crystal & case & theory & remark & ²H quadrupolar coupling constant (C_Q) [MHz] & asymmetry parameter of the nuclear quadrupole interaction \\
\hline
amorphous indium gallium zinc oxide with an atomic ratio of In:Ga:Zn = 3:1:2 & H atom (neighbours In at 1.92 Å (which has 5 O), In at 2.02 Å (5 O), In at 2.34 Å (5 O); nearest O at 2.64 and 2.82 Å) at an O vacancy holding one H (charge +1; as H on metal; the missing O was bonded to 3 In; nearest metals In at 2.0 Å, In at 2.0 Å, In at 2.2 Å, Ga at 3.5 Å and Zn at 3.7 Å) & LAK on r2SCAN geometries & such values missed their lab check, which had only other elements; a learned potential made the glass & 0.045 & 0.59 \\
amorphous indium gallium zinc oxide with an atomic ratio of In:Ga:Zn = 5:1:3 & H atom (of a hydroxyl; nearest O at 1.005 and 1.68 Å; its O has In at 2.21 Å (which has 6 O), In at 2.33 Å (6 O), In at 2.44 Å (5 O)) at interstitial H (charge +1; as a hydroxyl; nearest metals In at 2.5 Å, In at 2.6 Å, In at 2.7 Å, In at 2.7 Å and In at 3.0 Å) & HSE06 on r2SCAN geometries & such values missed their lab check, which had only other elements; a learned potential made the glass & 0.181 & 0.10 \\
low-density a-InGaZnO$_{4}$ (ρ = 5.24 g/cm³) & H atom (neighbours Ga at 1.58 Å (which has 3 O); nearest O at 2.77 and 2.84 Å) at an O vacancy holding one H (charge +1; as H on metal; the missing O was bonded to 1 In, 1 Ga and 1 Zn; nearest metals Ga at 1.5 Å, Zn at 2.4 Å, In at 3.3 Å, Zn at 3.4 Å and Zn at 3.4 Å) & HSE06 on r2SCAN geometries & such values missed their lab check, which had only other elements; a learned potential made the glass & 0.069 & 0.12 \\
amorphous InGaO_x (In/Ga = 3/1) & H atom (neighbours Ga at 1.65 Å (which has 3 O), In at 1.93 Å (4 O); nearest O at 2.46 and 2.48 Å) at an O vacancy holding one H (charge -1; as H on metal; the missing O was bonded to 2 In and 1 Ga; nearest metals In at 2.0 Å, In at 2.0 Å, In at 3.4 Å, In at 3.4 Å and In at 3.5 Å) & HSE06 on r2SCAN geometries & such values missed their lab check, which had only other elements; a learned potential made the glass; metals trap two of the electrons, and in HSE06 such forms are almost never as stable as charge +1 & 0.082 & 0.13 \\
amorphous indium gallium zinc oxide with an atomic ratio of In:Ga:Zn = 10:1:1 & H atom (neighbours In at 1.79 Å (which has 3 O), In at 2.06 Å (5 O); nearest O at 2.51 and 2.77 Å) at an O vacancy holding one H (charge +1; as H on metal; the missing O was bonded to 3 In; nearest metals In at 1.8 Å, In at 2.2 Å, In at 2.3 Å, In at 3.2 Å and In at 3.6 Å) & LAK on r2SCAN geometries & such values missed their lab check, which had only other elements; a learned potential made the glass & 0.066 & 0.32 \\
amorphous indium gallium zinc oxide with an atomic ratio of In:Ga:Zn = 1:1:2 & H atom (of a hydroxyl; nearest O at 0.969 and 2.32 Å; its O has Ga at 2.04 Å (which has 5 O), Zn at 2.12 Å (4 O), Zn at 2.16 Å (4 O)) at interstitial H (charge -1; as a hydroxyl; nearest metals Ga at 2.3 Å, Zn at 2.4 Å, Zn at 2.5 Å, Zn at 2.5 Å and In at 3.1 Å) & HSE06 on r2SCAN geometries & such values missed their lab check, which had only other elements; a learned potential made the glass; it may ionize in a larger cell; metals trap two of the electrons, and in HSE06 such forms are almost never as stable as charge +1 & 0.298 & 0.02 \\
amorphous InGaO_x (In/Ga = 1/2) & H atom (of a hydroxyl; nearest O at 1.016 and 1.58 Å; its O has Ga at 1.87 Å (which has 4 O), In at 2.17 Å (6 O)) at interstitial H (charge +1; as a hydroxyl; nearest metals Ga at 2.3 Å, In at 2.5 Å, Ga at 2.7 Å, Ga at 2.8 Å and In at 3.1 Å) & r2SCAN meta-GGA & such values missed their lab check, which had only other elements; a learned potential made the glass & 0.161 & 0.13 \\
amorphous indium gallium zinc oxide with an atomic ratio of In:Ga:Zn = 1:2:1 & H atom (neighbours Zn at 1.73 Å (which has 3 O), In at 1.97 Å (5 O); nearest O at 2.78 and 2.81 Å) at an O vacancy holding one H (charge -1; as H on metal; the missing O was bonded to 1 In, 2 Ga and 1 Zn; nearest metals Zn at 1.8 Å, In at 2.2 Å, Ga at 2.4 Å, Ga at 3.1 Å and Zn at 3.4 Å) & r2SCAN meta-GGA & such values missed their lab check, which had only other elements; a learned potential made the glass; it may ionize in a larger cell; metals trap two of the electrons, and in HSE06 such forms are almost never as stable as charge +1 & 0.051 & 0.26 \\
amorphous indium gallium zinc oxide with an atomic ratio of In:Ga:Zn = 2:1:1 & H atom (neighbours Zn at 1.61 Å (which has 3 O), Zn at 1.73 Å (3 O); nearest O at 2.55 and 2.75 Å) at interstitial H (charge -1; as H on metal; nearest metals Zn at 1.6 Å, Zn at 1.7 Å, In at 2.6 Å, Ga at 2.9 Å and Zn at 3.2 Å) & HSE06 on r2SCAN geometries & such values missed their lab check, which had only other elements; a learned potential made the glass; usually not the lowest form at this charge; includes a lasting rearrangement of the glass & 0.059 & 0.68 \\
amorphous GaZnO_x (Ga/Zn = 1/1) & H atom (neighbours Zn at 1.61 Å (which has 3 O), Zn at 1.63 Å (4 O); nearest O at 2.68 and 2.92 Å) at an O vacancy holding one H (charge +1; as H on metal; the missing O was bonded to 1 Ga and 3 Zn; nearest metals Zn at 1.7 Å, Zn at 1.8 Å, Zn at 2.6 Å, Ga at 3.2 Å and Ga at 3.2 Å) & LAK on r2SCAN geometries & such values missed their lab check, which had only other elements; a learned potential made the glass; includes a lasting rearrangement of the glass & 0.109 & 0.07 \\
amorphous indium gallium zinc oxide with an atomic ratio of In:Ga:Zn = 2:2:1 & H atom (of a hydroxyl; nearest O at 0.967 and 2.38 Å; its O has Ga at 1.89 Å (which has 4 O), Zn at 2.15 Å (5 O)) at interstitial H (charge +1; as a hydroxyl; nearest metals Ga at 2.3 Å, Zn at 2.6 Å, Ga at 2.9 Å, In at 3.1 Å and Ga at 3.2 Å) & r2SCAN meta-GGA & such values missed their lab check, which had only other elements; a learned potential made the glass; includes a lasting rearrangement of the glass & 0.298 & 0.07 \\
amorphous InGaO_x (In/Ga = 2/1) & H atom (of a hydroxyl; nearest O at 1.012 and 1.59 Å; its O has In at 2.20 Å (which has 5 O), In at 2.23 Å (6 O), In at 2.25 Å (6 O)) at an O vacancy holding two H (charge +2; as one H on metal and a hydroxyl; the missing O was bonded to 4 In; nearest metals In at 2.1 Å, In at 2.2 Å, In at 2.3 Å, In at 2.6 Å and In at 3.6 Å) & HSE06 on r2SCAN geometries & such values missed their lab check, which had only other elements; a learned potential made the glass & 0.169 & 0.09 \\
amorphous indium gallium zinc oxide with an atomic ratio of In:Ga:Zn = 5:1:6 & H atom (of a hydroxyl; nearest O at 0.988 and 1.82 Å; its O has Zn at 2.03 Å (which has 4 O), In at 2.29 Å (5 O)) at interstitial H (charge -1; as a hydroxyl; nearest metals In at 2.6 Å, Zn at 2.6 Å, In at 2.7 Å, Zn at 2.7 Å and In at 2.8 Å) & r2SCAN meta-GGA & such values missed their lab check, which had only other elements; a learned potential made the glass; the structure isn't a minimum in HSE06; it may ionize in a larger cell; metals trap two of the electrons, and in HSE06 such forms are almost never as stable as charge +1 & 0.225 & 0.02 \\
amorphous In-Ga oxide (In:Ga = 1:1) & H atom (neighbours In at 1.71 Å (which has 3 O), In at 1.98 Å (5 O); nearest O at 2.24 and 2.87 Å) at interstitial H (charge -1; as H on metal; nearest metals In at 1.7 Å, In at 2.0 Å, Ga at 3.2 Å, Ga at 3.5 Å and In at 3.5 Å) & LAK on r2SCAN geometries & such values missed their lab check, which had only other elements; a learned potential made the glass; usually not the lowest form at this charge; includes a lasting rearrangement of the glass & 0.075 & 0.29 \\
amorphous In-Ga-Zn oxide (In:Ga:Zn = 1:4:1) & H atom (neighbours Ga at 1.53 Å (which has 4 O); nearest O at 2.70 and 2.73 Å; H at 2.10 Å) at an O vacancy holding two H (charge 0; as two H on metals; the missing O was bonded to 1 In and 2 Ga; nearest metals Ga at 2.1 Å, Ga at 2.4 Å, In at 2.5 Å, Ga at 2.9 Å and Ga at 3.3 Å) & r2SCAN meta-GGA & such values missed their lab check, which had only other elements; a learned potential made the glass & 0.083 & 0.04 \\
amorphous In2O3 & H atom (of a hydroxyl; nearest O at 0.970 and 1.93 Å; its O has In at 2.23 Å (which has 6 O), In at 2.28 Å (6 O), In at 2.38 Å (6 O), In at 2.58 Å (6 O)) at interstitial H (charge +1; as a hydroxyl; nearest metals In at 2.5 Å, In at 2.5 Å, In at 2.6 Å, In at 2.7 Å and In at 2.8 Å) & HSE06 on r2SCAN geometries & such values missed their lab check, which had only other elements; a learned potential made the glass & 0.277 & 0.02 \\
amorphous indium gallium zinc oxide with an atomic ratio of In:Ga:Zn = 3:2:1 & H atom (neighbours In at 1.79 Å (which has 4 O); nearest O at 2.69 and 2.86 Å) at an O vacancy holding one H (charge -1; as H on metal; the missing O was bonded to 2 In, 1 Ga and 1 Zn; nearest metals Ga at 2.1 Å, In at 2.1 Å, Zn at 2.4 Å, In at 2.5 Å and In at 3.6 Å) & HSE06 on r2SCAN geometries & such values missed their lab check, which had only other elements; a learned potential made the glass; metals trap two of the electrons, and in HSE06 such forms are almost never as stable as charge +1; includes a lasting rearrangement of the glass & 0.055 & 0.02 \\
amorphous In-Ga-Zn oxide (In:Ga:Zn = 3:1:1) & H atom (of a hydroxyl; nearest O at 0.992 and 1.63 Å; its O has In at 2.12 Å (which has 7 O), In at 2.18 Å (6 O)) at interstitial H (charge +1; as a hydroxyl; nearest metals In at 2.4 Å, In at 2.8 Å, Zn at 2.8 Å, In at 2.8 Å and In at 2.9 Å) & r2SCAN meta-GGA & such values missed their lab check, which had only other elements; a learned potential made the glass & 0.206 & 0.01 \\
amorphous indium gallium zinc oxide with an atomic ratio of In:Ga:Zn = 2:1:2 & H atom (neighbours In at 1.73 Å (which has 4 O); nearest O at 2.37 and 2.69 Å) at an O vacancy holding two H (charge 0; as two H on metals; the missing O was bonded to 1 In, 1 Ga and 2 Zn; nearest metals Zn at 2.0 Å, Zn at 2.0 Å, Ga at 2.5 Å, In at 2.8 Å and Zn at 3.1 Å) & r2SCAN meta-GGA & such values missed their lab check, which had only other elements; a learned potential made the glass; includes a lasting rearrangement of the glass & 0.059 & 0.07 \\
amorphous In-Zn oxide (In:Zn = 1:3) & H atom (of a hydroxyl; nearest O at 0.989 and 2.51 Å; its O has Zn at 2.05 Å (which has 4 O), In at 2.21 Å (6 O), Zn at 2.25 Å (5 O)) at interstitial H (charge -1; as a hydroxyl; nearest metals Zn at 2.0 Å, Zn at 2.2 Å, Zn at 2.6 Å, In at 2.6 Å and Zn at 2.7 Å) & HSE06 on r2SCAN geometries & such values missed their lab check, which had only other elements; a learned potential made the glass; it may ionize in a larger cell; metals trap two of the electrons, and in HSE06 such forms are almost never as stable as charge +1 & 0.232 & 0.07 \\
amorphous Ga2O3 & H atom (neighbours Ga at 1.65 Å (which has 4 O), Ga at 1.93 Å (4 O); nearest O at 2.42 and 2.64 Å) at an O vacancy holding one H (charge +1; as H on metal; the missing O was bonded to 3 Ga; nearest metals Ga at 1.8 Å, Ga at 2.0 Å, Ga at 2.9 Å, Ga at 3.0 Å and Ga at 3.4 Å) & LAK on r2SCAN geometries & such values missed their lab check, which had only other elements; a learned potential made the glass & 0.053 & 0.56 \\
amorphous InZnO_x (In/Zn = 1/5) & H atom (of a hydroxyl; nearest O at 1.008 and 1.61 Å; its O has Zn at 2.00 Å (which has 3 O), Zn at 2.03 Å (4 O), Zn at 2.08 Å (5 O)) at interstitial H (charge -1; as a hydroxyl; nearest metals Zn at 2.3 Å, Zn at 2.3 Å, Zn at 2.6 Å, Zn at 2.7 Å and Zn at 2.9 Å) & HSE06 on r2SCAN geometries & such values missed their lab check, which had only other elements; a learned potential made the glass; it may ionize in a larger cell; metals trap two of the electrons, and in HSE06 such forms are almost never as stable as charge +1 & 0.180 & 0.09 \\
amorphous indium gallium zinc oxide with an atomic ratio of In:Ga:Zn = 1:1:4 & H atom (neighbours Zn at 1.74 Å (which has 3 O), Zn at 1.77 Å (3 O), Zn at 2.15 Å (3 O); nearest O at 2.95 and 3.02 Å) at an O vacancy holding one H (charge +1; as H on metal; the missing O was bonded to 4 Zn; nearest metals Zn at 2.0 Å, Zn at 2.0 Å, Zn at 2.0 Å, Zn at 3.0 Å and Zn at 3.4 Å) & r2SCAN meta-GGA & such values missed their lab check, which had only other elements; a learned potential made the glass & -0.037 & 0.56 \\
amorphous Ga-Zn oxide (Ga:Zn = 2:1) & H atom (neighbours Ga at 1.74 Å (which has 4 O), Ga at 1.78 Å (4 O); nearest O at 2.50 and 2.57 Å) at an O vacancy holding two H (charge +2; as one H on metal and a hydroxyl; the missing O was bonded to 3 Ga; nearest metals Ga at 1.6 Å, Ga at 2.0 Å, Ga at 2.7 Å, Ga at 3.4 Å and Ga at 3.4 Å) & HSE06 on r2SCAN geometries & such values missed their lab check, which had only other elements; a learned potential made the glass; includes a lasting rearrangement of the glass & 0.066 & 0.22 \\
amorphous GaZnO_x (Ga/Zn = 1/5) & H atom (of a hydroxyl; nearest O at 0.970 and 2.76 Å; its O has Zn at 1.98 Å (which has 4 O), Zn at 2.02 Å (4 O), Zn at 2.06 Å (4 O)) at interstitial H (charge -1; as a hydroxyl; nearest metals Zn at 2.5 Å, Zn at 2.5 Å, Zn at 2.6 Å, Zn at 2.6 Å and Zn at 3.1 Å) & LAK on r2SCAN geometries & such values missed their lab check, which had only other elements; a learned potential made the glass; metals trap two of the electrons, and in HSE06 such forms are almost never as stable as charge +1; includes a lasting rearrangement of the glass & 0.288 & 0.02 \\